{"formula": "amorphous InGaZnO₄ quenched at 3 K/ps", "case": "O atom (bonded to 3 Ga; 3.20 Å from the defect) at an O vacancy (charge +2; the missing O was bonded to 2 In, 1 Ga and 1 Zn; nearest metals In at 2.4 Å, In at 2.5 Å, Zn at 2.5 Å, Ga at 2.9 Å and Ga at 3.4 Å)", "xc": "r2SCAN", "remark": "not checked against measurements; a learned potential made the glass; without the cell's charged background, about 0.2 eV higher per unit of positive charge; with the core hole its sign may differ", "O 1s binding energy shift in the initial-state approximation, relative to the O mean in the pristine film [eV]": 0.61, "initial-state ΔBE(O 1s) vs. the same atom without the defect [eV]": -0.21}